Calculated properties

We ran HSE06 on the (110) surface of Ta5Mn4Fe (space group P4/mmm) (8.6 Å film) and found that its electron work function is 4.73 eV. We ran r²SCAN+rVV10 on the (101) facet of tetragonal intermetallic Rh₄Ni (space group I4/mmm) (7.9-Å-thick slab) and found that its electron work function is 4.56 eV.